DFT results

rhenium [P6₃/mmc, No. 194], sheared along [2-1-10] on (0001), cell otherwise free to relax / r²SCAN (remark: in r2SCAN the structure is unstable, or nearly so, even before it's strained) / interatomic distance of the Re-Re neighbours stretched most by the load at 13% strain in shear: 2.914 Å / interatomic distance of the Re-Re neighbours stretched most by the load at 14% strain in shear: 2.929 Å / interatomic distance of the Re-Re neighbours stretched most by the load at 17.5% strain in shear: 2.986 Å